Simulation summary

Zn2Cd2SSe2Te (P1) by DFT (LDA) (remark: doubtful: it includes the strain energy of another functional's geometry) -> energy relative to the composition-weighted average of Zn4SSe2Te and Cd4SSe2Te in their I-4 forms 2.838 meV per atom